Simulation summary

crystal  symmetry  case  measured  theory  remark  result
La4SeS3Cl4  Pm  -  -  r2SCAN meta-GGA  -  electron effective mass m* 0.84 mₑ
VSiGe  P3212  -  -  r2SCAN meta-GGA  without LO-TO splitting  highest-frequency Γ mode without LO–TO splitting 362 1/cm
aluminum indium telluride (AlIn$_{3}$Te$_{8}$)  C2/m, No. 12  lattice fixed to that of AlIn$_{3}$Se$_{8}$  -  r2SCAN+D3(BJ)  -  mean density of states in a window of roughly ±0.4 eV centred on E$_{F}$ 0.478 states/eV per atom
silver selenogallate  P-4m2, No. 115  -  AgGaSe2 (I-42d): formation enthalpy -239.4 kJ/mol (298 K, EMF)  r2SCAN meta-GGA  -  ΔE$_{f}$ -0.5 eV/atom
yttrium scandium oxide (Y$_{3}$Sc$_{5}$O$_{4}$)  C2, No. 5  -  -  HSE06 hybrid DFT  -  ΔE$_{f}$ -2.0 eV/atom
Ga$_{2}$ZnSeSTe$_{2}$  P1, No. 1  -3% (100) biaxial strain  -  DFT-LDA  -  strain energy E$_{s}$ 12.08 meV/atom; mean in-plane stress σ$_{∥}$ (positive = tensile) -2.649 GPa
Pd-Au-Mg-Cd compound Pd$_{6}$Au$_{2}$Mg$_{3}$Cd  I4mm, No. 107  -  -  r2SCAN meta-GGA  -  atomic volume 16 Å3/atom
RuPt  P4/mmm  on the lattice of CoPt  -  r2SCAN+SOC  -  mean density of states in a window of roughly ±0.2 eV centred on E$_{F}$ 1.177 states/eV per atom
scandium copper oxide (ScCu$_{2}$O$_{4}$)  I4$_{1}$/a, No. 88  -  -  MACE-MPA-0 (machine-learned potential)  -  modulus of rigidity (Hill average) 62.15 GPa; E$_{Hill}$ 166.0 GPa; stiffness matrix element C11 256.1 GPa; stiffness matrix element C12 123.1 GPa; stiffness matrix element C13 108.0 GPa; stiffness matrix element C33 330.6 GPa
CuGa3P2Se2  P-4m2  -  -  MS1  -  atomic volume 21 Å3/atom
In3AlN3Sb  Pmm2  -  -  PET-OMat-S (machine-learned potential)  -  incompressibility 88 GPa
gold copper gallium oxide (AuCuGa$_{2}$O$_{4}$)  P-6m2, No. 187  4 GPa  -  HSE06 hybrid DFT  -  unit cell dimension a 2.970 Å; c 11.79 Å; crystal density 8.553 g/cc; nearest-neighbor distance averaged over all atoms 1.939 Å
lanthanum yttrium tantalum oxide (La$_{3}$Y$_{2}$Ta$_{2}$O$_{12}$)  Cm, No. 8  -  -  GGA-PBEsol  -  incompressibility 149 GPa
aluminium monotelluride  Fm-3m, No. 225  uniaxial [001] strain of +1.5%  -  HSE06 hybrid DFT  -  calculated E$_{g}$ 0.0 eV
wurtzite boron monophosphide  P6$_{3}$mc, No. 186  uniaxial [11-20] strain of +1.6%  -  GFN1-xTB (tight binding)  -  softest optical mode frequency at q = 0 (negative if unstable) 190.6 1/cm
Ti3CoPt2Ge3  R32  -  -  HSE06 hybrid DFT  -  incompressibility 190 GPa
Fe5Al4Si  P4/mmm  -1.5% biaxial strain in the (110) plane  -  GGA-PBEsol  -  out-of-plane strain ε$_{⊥}$ for the (110) orientation 0.879 %
ZnSiP2  Pna21  -  -  HSE06 hybrid DFT  -  softest optical mode frequency at q = 0 (negative if unstable) 86.65 1/cm
Rh-Zn compound Rh$_{5}$Zn  P4/mmm, No. 123  -  -  HSE06 hybrid DFT  -  atomic volume 14 Å3/atom
copper scandium sulfide (CuScS$_{2}$)  I-42d, No. 122  -  -  r2SCAN meta-GGA  without LO-TO splitting  highest-frequency Γ mode without LO–TO splitting 364 1/cm
ZrTaGe2Si2  C2/m  -  -  GGA-PBEsol  -  crystal density 8.110 g/cc; nearest-neighbor distance averaged over all atoms 2.733 Å; unit cell dimension a 9.163 Å; b lattice parameter 3.351 Å; c 6.781 Å; β angle of the conventional unit cell 111.3 °
In4GaP5  I-4  -  -  GGA-PBEsol  -  incompressibility 70 GPa
Co2ZnSn  Fm-3m  -  -  PBEsol+SOC  -  mean density of states in a window of roughly ±0.2 eV centred on E$_{F}$ 0.681 states/eV per atom; highest spin moment of any atom 0.221 Bohr magnetons; max. abs. orbital moment on a single atom 0.013 Bohr magnetons
potassium calcium phosphide (KCaP)  P4/nmm, No. 129  -  -  HSE06 hybrid DFT  -  calculated minimum direct energy gap 1.557 eV